When Al₂CoIr₂ (space group I4/mmm) is calculated with r2SCAN, the magnetic moment per atom is 0.61 μ_B/atom. We ran r2SCAN on LaZnGe (space group P63/mmc) and found that its electronic density of states near the Fermi level (within about 0.2 eV) is 0.610 states/eV per atom, its VRH shear modulus G is 58.53 GPa, its VRH-averaged elastic modulus E is 140.2 GPa, its stiffness matrix element C11 is 172.4 GPa, its stiffness matrix element C12 is 42.09 GPa and its stiffness matrix element C13 is 38.51 GPa.